amorphous In-Ga oxide (In:Ga = 3:1), Ga atom (bonded to 4 O; 2.58 Å from the defect) at an O vacancy (charge +2; the missing O was bonded to 2 In and 2 Ga; nearest metals In at 2.2 Å, Ga at 2.4 Å, In at 2.5 Å, Ga at 2.6 Å and Ga at 3.4 Å) by r2SCAN (remark: such values missed their lab check; a learned potential made the glass; includes a lasting rearrangement of the glass) -> C_Q (e²qQ/h) of ⁷¹Ga 22.5 MHz, quadrupole asymmetry parameter η 0.63
non-crystalline In-Ga oxide of metal composition In:Ga = 1:5, Ga atom (bonded to 4 O; 3.69 Å from the defect) at an O vacancy holding two H (charge 0; as two H on metals; the missing O was bonded to 1 In and 3 Ga; nearest metals Ga at 2.1 Å, Ga at 2.1 Å, In at 2.3 Å, Ga at 2.8 Å and In at 3.5 Å) by r2SCAN (remark: such values missed their lab check; a learned potential made the glass) -> C_Q (e²qQ/h) of ⁷¹Ga 30.9 MHz, quadrupole asymmetry parameter η 0.28
a-In–Ga–Zn–O with cation ratio In:Ga:Zn = 2:1:1, Ga atom (bonded to 6 O at 1.87 to 2.13 Å), pristine, quenched model 4 by r2SCAN with semicore states (remark: such values missed their lab check; a learned potential made the glass) -> C_Q (e²qQ/h) of ⁷¹Ga -17.4 MHz
low-density a-InGaZnO4 model with ρ = 5.24 g·cm⁻³, Ga atom (bonded to 4 O; 3.06 Å from the defect) at interstitial H (charge -1; as H on metal; nearest metals In at 1.9 Å, In at 2.1 Å, Ga at 3.1 Å, Zn at 3.3 Å and Zn at 3.5 Å) by LAK on r2SCAN geometries (remark: such values missed their lab check; a learned potential made the glass; usually not the lowest form at this charge; the sign means little, as η is near 1) -> C_Q (e²qQ/h) of ⁷¹Ga -11.6 MHz